Simulation summary

With HSE06, we obtain for Rb₂BaP₄O₁₂ in I4̄, tetragonal a calculated bandgap of 7.41 eV.
Calculations on Na₂SrNp₂O₇ in I4/mmm, tetragonal with HSE06 yield a calculated bandgap of 2.54 eV.
With HSE06, we obtain for C₁₀H₈Cl₂HgN₂S₂ in C2/c, monoclinic a calculated bandgap of 4.41 eV.
Calculations on Ca₂Au₃Zn₆ in P6̄2m, hexagonal with r²SCAN yield a calculated bandgap of 0.00 eV.
With HSE06, we obtain for C16H20Mo6N6NiO22 in P-1 a calculated bandgap of 3.38 eV.
Calculations on Ni₅Pt₇ in P1̄, triclinic with r²SCAN yield a calculated bandgap of 0.00 eV.
Calculations on Ti₂RhIr in P4/mmm, tetragonal with r²SCAN yield a calculated bandgap of 0.00 eV.
With HSE06, we obtain for MgSc2V2O8 in C2 a calculated bandgap of 2.78 eV.
Calculations on YTiSbO₆ in P312, trigonal with HSE06 yield a calculated bandgap of 4.64 eV.
With r²SCAN, we obtain for La3PdO6 in R-3 a calculated bandgap of 1.48 eV.
With HSE06, we obtain for CdPtF₆ in R3̄, rhombohedral a calculated bandgap of 4.46 eV.
Calculations on C4H6N4O4 in P-1 with HSE06 yield a calculated bandgap of 4.15 eV.
With HSE06, we obtain for CuInSn in C2/m, monoclinic a calculated bandgap of 0.00 eV.
With HSE06, we obtain for C9H8MnO8 in P-1 a calculated bandgap of 3.55 eV.
Calculations on PbAlBrCl₄ in C2/m, monoclinic with HSE06 yield a calculated bandgap of 4.79 eV.
Calculations on Zr₂Pt₃CuSi₄ in P4̄m2, tetragonal with r²SCAN yield a calculated bandgap of 0.00 eV.
With HSE06, we obtain for C₁₁H₁₆Cl₄ in P2₁, monoclinic a calculated bandgap of 4.78 eV.
With HSE06, we obtain for PbZnSiO₄ in Pna2₁, orthorhombic a calculated bandgap of 4.28 eV.
With HSE06, we obtain for MnPt₃O₈ in R3̄m, rhombohedral a calculated bandgap of 2.70 eV.
With HSE06, we obtain for Ba₆Ru₃O₁₂Cl₂ in P3̄m1, trigonal a calculated bandgap of 1.80 eV.
Calculations on RbBeScS₃ in Cmcm, orthorhombic with HSE06 yield a calculated bandgap of 3.12 eV.
Calculations on Pd₆SnTeS in I4mm, tetragonal with HSE06 yield a calculated bandgap of 0.00 eV.
With HSE06, we obtain for K₃ScTe₃ in C2/m, monoclinic a calculated bandgap of 2.59 eV.
With HSE06, we obtain for ZnMnSi₄O₁₀ in P4/ncc, tetragonal a calculated bandgap of 4.26 eV.